First-principles data

Calculations on chalcopyrite CdSiAs2 in No. 122 (gap: HSE06, wavelength: 589, thickness: 500) with an independent-particle absorption spectrum with spin-orbit coupling (r²SCAN, with HSE06's shift) yield a calculated SOC-included offset of the absorption edge above E_g of 0.18 eV, a n(589 nm) with SOC of 3.95 and a SOC-included refractive-index anisotropy Δn at 589 nm of 0.005.

With an independent-particle absorption spectrum with spin-orbit coupling (r²SCAN, with HSE06's shift), we obtain for orthorhombic LiBiSiO4 in No. 62 (gap: HSE06, wavelength: 589, thickness: 500) a calculated SOC-included offset of the absorption edge above E_g of 0.20 eV, a n(589 nm) with SOC of 2.07 and a SOC-included refractive-index anisotropy Δn at 589 nm of 0.084.